## SiTa₂ in No. 62, point defect Ti_Ta (10-fold site), 1 out of 16
DFT-PBEsol results
density of states within about 0.4 eV of the Fermi level: 0.347 states/eV per atom

## CoSc₂Si₂ in No. 127, neutral point defect Co_Si, 30-atom host supercell
r2SCAN+rVV10 results
density of states within about 0.4 eV of the Fermi level: 0.595 states/eV per atom
spin polarisation near the Fermi level: -7.81 %
net spin moment of the cell: 6.899 μB
largest spin moment on one atom: 1.548 μB

## Y3Pd12Ag in P4/mmm
r2SCAN+rVV10 results
density of states within about 0.4 eV of the Fermi level: 0.646 states/eV per atom

## Au₁₃In₃ in No. 187, point defect Ga_In (site 1 of 2), 1 out of 6
DFT-r2SCAN results
remark: doubtful
density of states within about 0.4 eV of the Fermi level: 0.279 states/eV per atom

## InMg₂N in No. 166, neutral point defect Mg_In, 28-atom host supercell
optB88-vdW results
density of states within about 0.4 eV of the Fermi level: 0.243 states/eV per atom

## AsB₄NP₂ in No. 8
DFT-r2SCAN results
density of states within about 0.4 eV of the Fermi level: 0.045 states/eV per atom

## Se₄V₅ in No. 87, point defect Pt_V (12-fold site), 1 out of 15
HISS results
remark: doubtful: a missing or small moment may come from starting with too little spin, or none
density of states within about 0.4 eV of the Fermi level: 0.334 states/eV per atom

## AgCuGe₂La in No. 119, neutral point defect Ag_Cu, 25-atom host supercell
DFT-r2SCAN results
density of states within about 0.4 eV of the Fermi level: 0.261 states/eV per atom

## CaCu2GaGe in Imm2, neutral Ge vacancy, 25-atom cell
r2SCAN+SOC results
density of states within about 0.4 eV of the Fermi level: 0.373 states/eV per atom

## Ta4W3 in R-3m
optB86b-vdW results
density of states within about 0.4 eV of the Fermi level: 0.837 states/eV per atom

## Cr₃Hf₂W in No. 166
DFT (LDA) results
density of states within about 0.4 eV of the Fermi level: 0.718 states/eV per atom

## Ta5TiC5Si in Cm, O substituting for C (site 4 of 5), 6.67% O
DFT-PBEsol results
density of states within about 0.4 eV of the Fermi level: 0.362 states/eV per atom

## Ca2PtGe2 in C2/m, neutral Ge vacancy (4-fold site), 30-atom cell
HISS results
density of states within about 0.4 eV of the Fermi level: 0.324 states/eV per atom

## Y3Zr2N4 in P-3m1, W substituting for Zr, 1 in 8
optB88-vdW results
density of states within about 0.4 eV of the Fermi level: 0.404 states/eV per atom

## IrPtW₂ in No. 123, neutral point defect Bᵢ, 36-atom host supercell
DFT-PBEsol results
density of states within about 0.4 eV of the Fermi level: 0.632 states/eV per atom

## Hf₂InPd₃ in No. 164
r2SCAN+SOC results
density of states within about 0.4 eV of the Fermi level: 0.570 states/eV per atom